First-principles data

We ran HSE on a substitutional C impurity at the Sb site (C_Sb) in indium(III) antimonide and found that its distance from the C atom to its nearest neighbour, In (charge -1) is 2.28 Å and its displacement of the C atom from the lattice site (charge -1) is 0.01 Å.